Computed values

Ga7AlAs8 (F-43m), Pd at an interstitial site (Pd(i)), an ordered alloy, with the pure elements as reservoirs by r²SCAN with HSE06 band edges (remark: a lower state may be missing; not checked against measurements) → formation energy with Fermi level in mid gap 1.20 eV, most stable charge with Fermi level in mid gap 0.00 e